Simulation summary

compound  symmetry  case  method  remark  result
orthorhombic SrNiIn4  Cmcm  at the r2SCAN equilibrium geometry, lattice constants ordered a < c < b  r2SCAN with spin–orbit coupling + Boltzmann transport with a constant mean free path  the same calculation in r2SCAN missed its lab check  low-field ordinary Hall constant at 295 K for a field applied along the a direction (positive if hole-like) -1.61 ×10⁻¹⁰ m³/C; ordinary low-field Hall coefficient R_H for B ∥ b at 295 K (negative for electrons) 0.019 ×10⁻¹⁰ m³/C; low-field ordinary R_H (295 K, H ∥ c) 2.10 ×10⁻¹⁰ m³/C; direction-averaged initial slope dρ_H/dB of the ordinary Hall resistivity at 295 K (negative if electron-like) 0.172 ×10⁻¹⁰ m³/C
orthorhombic IrIn2  Fddd  r²SCAN geometry, a < b < c setting  HSE06 + Boltzmann transport with a constant relaxation time  the same calculation in r2SCAN missed its lab check on Hall coefficients for a constant mean free path  low-field ordinary Hall constant at 295 K for a field applied along the a direction (positive if hole-like) -1.44 ×10⁻¹⁰ m³/C; ordinary low-field Hall coefficient R_H for B ∥ b at 295 K (negative for electrons) 3.17 ×10⁻¹⁰ m³/C; low-field ordinary R_H (295 K, H ∥ c) 1.73 ×10⁻¹⁰ m³/C; direction-averaged initial slope dρ_H/dB of the ordinary Hall resistivity at 295 K (negative if electron-like) 1.15 ×10⁻¹⁰ m³/C
Zr2InC MAX phase  -  relaxed using the r2SCAN functional  HSE06 + Boltzmann transport with a constant relaxation time  the same calculation in r2SCAN missed its lab check on Hall coefficients for a constant mean free path; the mean Hall coefficient's sign depends on the scattering that is assumed; so anisotropic that a polycrystal's value can lie far from the mean  low-field ordinary Hall constant at 295 K for a field applied along the a direction (positive if hole-like) -4.49 ×10⁻¹⁰ m³/C; low-field ordinary R_H (295 K, H ∥ c) 2.44 ×10⁻¹⁰ m³/C; direction-averaged initial slope dρ_H/dB of the ordinary Hall resistivity at 295 K (negative if electron-like) -2.18 ×10⁻¹⁰ m³/C
rhombohedral SrSn3  R-3m  relaxed using the r2SCAN functional  HSE06 + Boltzmann transport with a constant relaxation time  the same calculation in r2SCAN missed its lab check on Hall coefficients for a constant mean free path  low-field ordinary Hall constant at 295 K for a field applied along the a direction (positive if hole-like) 7.57 ×10⁻¹⁰ m³/C; low-field ordinary R_H (295 K, H ∥ c) 7.29 ×10⁻¹⁰ m³/C; direction-averaged initial slope dρ_H/dB of the ordinary Hall resistivity at 295 K (negative if electron-like) 7.48 ×10⁻¹⁰ m³/C
C15 LaNi2  -  relaxed using the r2SCAN functional  PBEsol + Boltzmann transport with a constant mean free path  the same calculation in r2SCAN missed its lab check  ordinary Hall coefficient for ω_cτ ≪ 1 at 295 K (R_H < 0 for electrons) 2.96 ×10⁻¹⁰ m³/C
hexagonal CaNi2Si  P63/mmc  relaxed using the r2SCAN functional  LAK + Boltzmann transport with a constant relaxation time  the same calculation in r2SCAN missed its lab check on Hall coefficients for a constant mean free path; so anisotropic that a polycrystal's value can lie far from the mean  low-field ordinary Hall constant at 295 K for a field applied along the a direction (positive if hole-like) -1.13 ×10⁻¹⁰ m³/C; low-field ordinary R_H (295 K, H ∥ c) 0.902 ×10⁻¹⁰ m³/C; direction-averaged initial slope dρ_H/dB of the ordinary Hall resistivity at 295 K (negative if electron-like) -0.452 ×10⁻¹⁰ m³/C
rhombohedral Li2Si  R-3m  relaxed using the r2SCAN functional  r2SCAN + Boltzmann transport with a constant mean free path  this method missed its lab check; so anisotropic that a polycrystal's value can lie far from the mean  low-field ordinary Hall constant at 295 K for a field applied along the a direction (positive if hole-like) -3.98 ×10⁻¹⁰ m³/C; low-field ordinary R_H (295 K, H ∥ c) -1.97 ×10⁻¹⁰ m³/C; direction-averaged initial slope dρ_H/dB of the ordinary Hall resistivity at 295 K (negative if electron-like) -3.31 ×10⁻¹⁰ m³/C
Ru2Al3  I4/mmm  r2SCAN structure  LAK + Boltzmann transport with a constant mean free path  the same calculation in r2SCAN missed its lab check; so anisotropic that a polycrystal's value can lie far from the mean  low-field ordinary Hall constant at 295 K for a field applied along the a direction (positive if hole-like) 2.85 ×10⁻¹⁰ m³/C; low-field ordinary R_H (295 K, H ∥ c) 3.82 ×10⁻¹⁰ m³/C; direction-averaged initial slope dρ_H/dB of the ordinary Hall resistivity at 295 K (negative if electron-like) 3.17 ×10⁻¹⁰ m³/C